First-principles data

At the HSE06 level, orthorhombic GaGd4Hg2Pt in Pmmm (uniaxially strained by -2.25% along [010]) (remark: without LO-TO splitting) shows a highest zone-center phonon of 145 cm-1.

According to r2SCAN, orthorhombic CoIrLa in Imma (remark: without LO-TO splitting) has a highest zone-center phonon of 203 cm-1.

According to PET-OMat-S (machine-learned potential), rhombohedral Be2Hg3Se2Te3 in R3m (remark: without LO-TO splitting) has a highest zone-center phonon of 466 cm-1.

At the PBEsol level, tetragonal In5Pd in P4/mmm (remark: without LO-TO splitting) shows a highest zone-center phonon of 159 cm-1.

At the PBEsol level, tetragonal LiRbSe in P4/nmm (uniaxially strained by -1.2% along [100]) (remark: without LO-TO splitting) shows a highest zone-center phonon of 359 cm-1.

At the MACE-MPA-0 (machine-learned potential) level, cubic Cu7LuO12 in Im-3 (remark: without LO-TO splitting) shows a highest zone-center phonon of 528 cm-1.

At the optB88-vdW level, hexagonal AgH (silver hydride) in P63mc (remark: without LO-TO splitting) shows a highest zone-center phonon of 947 cm-1.

At the LDA level, tetragonal MnPd5Sb in P4/mmm (remark: without LO-TO splitting) shows a highest zone-center phonon of 236 cm-1.